| compound | space group | system | functional | remark | result |
|---|---|---|---|---|---|
| the transition state of the gas-phase ligand exchange Cu(P(CH3)3)(acac) + SiH2Cl2 → Cu(P(CH3)3)Cl + SiH2ClOC(CH3)(CHC(CH3)(O)) | - | singlet path; acac: acetylacetonate | ωB97X-D3(BJ) | - | distance between the Si and O atoms of the bond being made 1.80 angstrom; Mayer bond order of the developing silicon–oxygen bond 0.73 |
| antipolar orthorhombic (Pbca) Hf0.5Zr0.5O2 with Y on 6.25% of the cation sites and P on 6.25% of the cation sites | - | stress-free, one quasi-random Hf14Zr14Y2P2O64 cell | r2SCAN | not checked against measurements | calculated band gap (counting any defect levels) 4.03 eV |
| hydroxyl-terminated hexagonal La2O3(0001) with a surface OH density of 10.0 nm⁻² | - | surface O atom (bonded to 5 La; 3.3 Å below the adsorbate-free surface's top heavy atom) beside the adsorbed product of the step O-H* + AlMe3 → O-AlMe2* + CH4, at a coverage of 0.83/nm² | PBEsol ΔSCF on r²SCAN+rVV10 geometries | its lab check passed, but had no case like this; one of several forms of this termination; the surface is metastable, as it has a lower form; the substrate's O line converged slowly; the product may have lower forms; a little less sure, as it converged slowly | XPS chemical shift of O 1s from the substrate component -0.45 eV |
| polar orthorhombic (Pca21) Hf0.5Zr0.5O2 with Er on 6.25% of the cation sites and compensating vacancies on 1.56% of the O sites | - | (111) film at +2% biaxial strain, one quasi-random Hf15Zr15Er2O63 cell, uniform polarization reversal with oxygen crossing the cation planes, through Pbcm | r²SCAN+rVV10 | - | average relative displacement of anions and cations on polarization reversal 0.757 angstrom; average dynamical charge per anion along the switching path -2.02 e |
| one Pt adatom on 4% biaxially tensile-strained free-standing monolayer 1H-MoS2 with two S vacancies, one on each face, as near as they can be | - | saddle-point geometry for through-sheet diffusion | r²SCAN+rVV10 | the spin state depends on the k-mesh | Hirshfeld spin population of Pt, N↑ − N↓ 0.19 Bohr magnetons; spin moment of the whole cell (N↑ − N↓) 0.0 Bohr magnetons |
| C | Fd-3m | Al on C's site next to Be on C's site, charge 0, spin 1/2, about Cs symmetry, nucleus: Al with 6 C at 1.87 to 2.22 Å and 1 Be at 1.94 Å, part of the defect, 1.97 Å from the atom with the most spin | PBEsol on HSE06 geometries | - | spin density integrated over the atom's Voronoi cell 0.048 electrons |
| clean monoclinic HfO2(001) slab | - | C atom (bonded to H, 2 C and Ru, and to Hf of the surface; one of 2 alike) of intact adsorbed Ru(EtCp)2, at a coverage of 0.95/nm² | r²SCAN ΔSCF on r²SCAN+rVV10 geometries | not checked against measurements; the surface is metastable, as it has a lower form; partly dissociated, with a bond stretched by over 18%; a bond of the surface opens | core-level C 1s binding-energy shift (relative to C bonded to H, 2 C and Ru in gaseous Ru(EtCp)2, a mean over 2 such atoms) 0.14 eV; initial-state part of the C 1s shift (relative to C bonded to H, 2 C and Ru in gaseous Ru(EtCp)2, a mean over 2 such atoms) 1.31 eV; final-state (screening) part of the C 1s shift (relative to C bonded to H, 2 C and Ru in gaseous Ru(EtCp)2, a mean over 2 such atoms) -1.17 eV |
| Al3Zr (zirconium trialuminide) | #139 | isolated [110] wire in vacuum, 1.36 nm in diameter,, D0_23, 48-atom axial repeat (Al36Zr12) | PBEsol on rescaled r²SCAN geometries | this method missed its lab check on elements' work functions | WF 4.00 eV |
| SiO2 on fully strained Si0.75Ge0.25(110) (a_∥ = a_Si) | - | Si dangling bond (backed by three Si, a centre of the Pb family) near the interface, 0.7 Å into the Si0.75Ge0.25 from interface 2, total charge 0, reaction: Si• + HF → Si-F + H | HISS | one path at one site in one model; the released atom ends up bonded, not free; not checked against measurements | barrier for the forward reaction 1.16 eV; back-reaction barrier, E_b,rev 1.28 eV; total-energy change from initial to final state -0.12 eV |
| bare C54-TiSi2(001) | - | surface Si atom (bonded to Si and 4 Ti, and to Ta of the adsorbate; 0.1 Å below the adsorbate-free surface's top heavy atom; one of 2 alike) beside reacted TaF5 (split into F4Ta (on Si and Ti) and F (on Ti)), coverage 0.64 per nm² | r²SCAN+rVV10 | the thin slab distorts; the surface is metastable, as it has a lower form; other products may be lower | Si–Si bond length 2.46 angstrom; shortest Si–Ti bond length 2.49 angstrom; longest Si-Ti bond distance 2.78 angstrom; Si–Ta bond length to the adsorbate 2.57 angstrom |
| excess oxygen atom in a-VN | - | begun with parallel moments, mean over cells, no tunneling | r²SCAN + harmonic transition-state theory on rescaled PBEsol geometries and vibrations | not checked against measurements; this functional tends to overestimate metals' moments; a most stable site has a host atom moved to another place, and a lower one may have been missed; the magnetic state may change with the impurity at a site; the glass itself settled at a site, which makes this unsure; mostly host atoms move at a saddle, so the prefactor is poor; leaves out a cell with no converged saddle; for H in metallic glasses such barriers are mostly above the measured ones; a learned potential made the glass; may be off by several orders of magnitude | log10 of the diffusion coefficient in m²/s at 25 °C -56.5; log10 of the diffusion coefficient in m²/s at 100 °C -46.4; log10 of the diffusion coefficient in m²/s at 400 °C -28.7 |
| reaction Ru(tmm)(CO)3* → Ru(tmm)(CO)2* + CO* on Al-terminated RuAl(100) precovered with 5.0 C2H5 per nm² | - | 1.61 nm² cell, tmm: trimethylenemethane | rev-vdW-DF2 | this method missed its lab check on clean surfaces' barriers; DFT didn't follow the whole path | transition-state energy relative to the adsorbed reactant 2.07 eV; TS energy vs. gas-phase reactant 1.72 eV |
| P adatom on Al(100) | - | - | transition-state theory on r²SCAN+rVV10 | this method missed its lab check on barriers | hop frequency per pathway in the easiest direction at 25 °C 7.1e-05 s⁻¹; hop frequency per pathway in the easiest direction at 100 °C 0.16 s⁻¹; hop frequency per pathway in the easiest direction at 250 °C 1100 s⁻¹; hop frequency per pathway in the easiest direction at 400 °C 150000 s⁻¹ |
| Si4O5N2-on-silicon system with (001) substrate orientation | - | O atom (bonded to 2 Si at 1.63 to 1.64 Å with an angle of 135°; 2.8 Å from the defect's centre; 4.4 Å into the amorphous Si4O5N2 from the other interface) at an O vacancy (charge 0; 4.2 Å into the amorphous Si4O5N2 from the interface) in a stack | HSE06 ΔSCF | atoms' shifts narrowly missed their lab check; one small model of the interface | E_B(O 1s, with defect) − E_B(O 1s, same atom without defect) 0.04 eV |
| a-InGaO (In:Ga = 2:1) | - | 24 Ga atoms, defect-free, melt-quenched sample 5 | HSE06 on r²SCAN geometries | such values missed their lab check; a learned potential made the glass | avg. ⁷¹Ga QCC magnitude (C_Q, all sites) 18.8 MHz; magnitude of the ⁷¹Ga quadrupole coupling constant C_Q averaged over the 10 atoms with 4 O nearest neighbors 20.8 MHz; magnitude of the ⁷¹Ga quadrupole coupling constant C_Q averaged over the 13 atoms with 5 O nearest neighbors 17.6 MHz |
| MgZnSe2 | P-4m2 | C on Zn's site, an ordered alloy | HSE06 | - | emission linewidth at 300 K for hole capture by the 0 charge state 0.49 eV |
| bilayer of MoSiGeN4 (N-Si-N-Mo-N-Ge-N from the bottom) on MoSiGeN4 (N-Ge-N-Mo-N-Si-N from the bottom) in AbBcBbA CbBaBbC stacking | - | atomic planes listed from the bottom, A/B/C for anions and a/b/c for cations | rev-vdW-DF2 with spin-orbit coupling | not checked against measurements | VBM at Γ relative to the vacuum level above -5.920 eV; layer-resolved VBM weight (layer 1, numbered bottom to top) 50 %; layer-resolved VBM weight (layer 2, numbered bottom to top) 50 %; CBM at K vs. vacuum (top surface) -4.591 eV; share of the CBM partial charge density in layer 1 from the bottom 50 %; share of the CBM partial charge density in layer 2 from the bottom 50 % |
| wurtzite AlN co-doped with 25% Mg and 25% Zr on the cation sublattice, with the dopants forming complete columns along the c axis | - | zero stress, Al24Mg12Zr12N48 supercell, lowest-energy unconstrained polarization switching path found for 48 formula units | r²SCAN+rVV10 | not checked against measurements | activation barrier for ferroelectric switching 51.3 meV per formula unit |
| the second transition state in the aqueous cleavage of the Si-O bond of Si(OH)3-OB(OH)3⁻ (a cluster model of borosilicate glass) by HF with H3PO4 | - | 3 further explicit waters, etchant at 1 mol/L, its parts already together, associative path; at this point: H transfer | ωB97M-V/SMD//B3LYP-D4 | - | Wiberg bond index (WBI) for the Si-O bond to the departing group 0.52; intrinsic atomic orbital (IAO) charge on the Si center 1.91 e; IAO partial charge of the leaving oxygen atom -0.83 e |
| Mn substituting for Cu at the Σ5 (310)[001] symmetric tilt grain boundary in θ-CuAl2 | - | 2.2 solute atoms per nm² | PBEsol + Landauer transport | the same calculation in r2SCAN missed its lab check on pure metals' clean boundaries; may include another fault beside the boundary; the solute hardly binds there; the solute's site lies off the boundary plane; the functionals differ widely on the added resistance; what a magnetic solute adds depends strongly on the functional; the functionals differ on the solute's moment; may not be converged | specific resistance of the spin-up channel 1.27 fΩ m²; AR_↓ 1.92 fΩ m² |
| Ta(CH3)(NH2)Cl2* → Ta(CH3)Cl2* + NH2* on TaN(10-11) (ε phase, N-term.) | - | - | harmonic transition-state theory on RPBE//rev-vdW-DF2 | - | log10(k_1/s⁻¹), forward step, T = 200 °C 6.9; log10(k_1/s⁻¹), forward step, T = 300 °C 8.1; log10(k_1/s⁻¹), forward step, T = 400 °C 9.0; log10 of the site-normalized backward rate constant in s⁻¹ at unit coverages, 300 °C 0.8 |
| low quartz (silica) | - | fluorine interstitial defect adjacent to a hafnium dopant on a silicon site (F_i–Hf_Si), total magnetic moment 0 μB for q = +1 and 1 μB for q = 0, metastable configuration at q = 0 | HSE06 | it has rearranged away from the named sites; the same atoms are lower as another defect; the carrier changes its orbital on the way; one vibration describes it poorly; from an extrapolated curve; such barriers missed their lab check, and real ones can be far lower | height of the crossing point above the initial-state minimum in the configuration coordinate diagram, electron capture at q = +1 0.00 eV |
| SiH2Cl2 adsorbed at bare 4H-SiC (11-20) | - | non-dissociative adsorption, θ = 0.93 nm⁻² | ωB97M-V//r²SCAN+rVV10 | the same calculation in r2SCAN+rVV10 missed its lab check; at best metastable, as a reacted form is lower in r2SCAN+rVV10 | adsorbate binding energy E_b (more negative = stronger binding) -0.79 eV |
| Si dangling bond with three Si back-bonds in the near-interface region of Si(001) covered by HfO2 | - | 0.7 Å into the Si from interface 2, the lower (001) face of Si against HfO2, total charge 0, reaction: Si-F + H2O → Si-OH + HF | HSE06 | one path at one site in one model; an end point may not be fully relaxed; the path dips below its start; not checked against measurements | relative energy of the initial configuration (zero: neutral passivated defect alone + gaseous H2O) -0.49 eV |
| reaction Ir(CH3C(O)CHC(CH2)O)(acac)2* → Ir(acac)2* + CH3C(O)CHC(CH2)O* on Ir(100) | - | acac: acetylacetonate | RPBE//rev-vdW-DF2 | this method puts whole depositions too far uphill | surface reaction energy ΔE, each adsorbate in its own cell -1.28 eV |
| Mg3CdTe4 | P-43m | Ni on Cd's site, an ordered alloy | r²SCAN+rVV10 with HSE06 band edges | this method missed its lab check | highest stable charge state 1 e; lowest stable charge state q -1 e |
| RuCl4(a) → RuCl3(a) + Cl(a) on the Ru(0001) surface with a preadsorbed chlorine density of 5.9 atoms/nm² | - | 1.02 nm² surface supercell | r²SCAN+rVV10//rev-vdW-DF2 | the same calculation in rev-vdW-DF2 missed its lab check on clean surfaces' barriers; the barrier may be too high, as the path starts above the reactants' lowest state; only an estimate, as no saddle converged; may be bound too weakly, as this method favours another spin | TS energy shift, covered minus clean surface, gas-referenced 3.89 eV |
| amorphous multicomponent oxide with In, Ga and Zn cations in a mole ratio of 4:2:3 | - | O atom (neighbours Ga at 1.90 Å (which has 4 O), Zn at 2.06 Å (4 O), In at 2.10 Å (4 O), In at 2.29 Å (5 O); 2.2 Å from the defect) at an O vacancy (charge +2; the missing O was bonded to 2 In, 1 Ga and 1 Zn; nearest metals In at 2.1 Å, Zn at 2.3 Å, Ga at 2.5 Å, In at 2.7 Å and In at 3.4 Å) | r2SCAN | not checked against measurements; a learned potential made the glass; without the cell's charged background, about 0.2 eV higher per unit of positive charge; with the core hole its sign may differ | initial-state O 1s core-level binding energy shift relative to the O average in the defect-free film 0.92 eV; O 1s binding energy shift without final-state effects, relative to the same atom in the absence of the defect 0.73 eV |
| Al(iPr-amd)Cl2* → AlCl2* + iPr-amd* on Al-terminated NiAl(100) | - | iPr-amd: N,N'-diisopropylacetamidinate | optB88-vdW//rev-vdW-DF2 | this method puts whole depositions too far uphill | surface reaction energy ΔE, each adsorbate in its own cell -0.12 eV |
| wurtzite gallium nitride | #186 | gallium vacancy adjacent to a magnesium dopant on a gallium site (V_Ga–Mg_Ga), total magnetic moment 0 μB for q = 0 and 1 μB for q = -1, metastable configuration at q = -1 | DD-r²SCAN | a lower electronic state was found; such barriers missed their lab check, and real ones can be far lower | height of the crossing point above the initial-state minimum in the configuration coordinate diagram, electron capture at q = 0 0.11 eV; Marcus activation energy for electron capture by the defect in charge state 0 0.09 eV; classical thermal barrier for hole capture from the 1D configuration-coordinate model, starting charge state -1 0.40 eV; Marcus barrier for valence-band hole capture by the -1 charge state 0.22 eV |
| surface reaction CH3C(CH3)OH_ads → CH3C(CH2)OH_ads + H_ads on single-crystal Pt(111) | - | - | harmonic transition-state theory on optB88-vdW//rev-vdW-DF2 | the same calculation in rev-vdW-DF2 missed its lab check on barriers | log10(k_1/s⁻¹), forward step, T = 200 °C 4.8; log10(k_1/s⁻¹), forward step, T = 300 °C 6.2; log10(k_1/s⁻¹), forward step, T = 400 °C 7.2; log10 of the site-normalized backward rate constant in s⁻¹ at unit coverages, 300 °C 4.6 |
| InGaZnO4 (amorphous, quench rate = 3 K/ps) | - | In atom (neighbours O at 2.11, 2.13, 2.17, 2.20, 2.28 and 2.44 Å; nearest metal Zn at 3.05 Å; 2.27 Å from the defect) at an O vacancy (charge +2; the missing O was bonded to 2 In and 2 Zn; nearest metals Zn at 2.1 Å, In at 2.2 Å, In at 2.3 Å, Zn at 2.5 Å and Ga at 2.7 Å) | r2SCAN | not checked against measurements; a learned potential made the glass; includes a lasting rearrangement of the glass; without the cell's charged background, about 0.2 eV higher per unit of positive charge; with the core hole its sign may differ | initial-state In 1s core-level binding energy shift relative to the In average in the defect-free film 0.09 eV; In 1s binding energy shift without final-state effects, relative to the same atom in the absence of the defect -0.46 eV |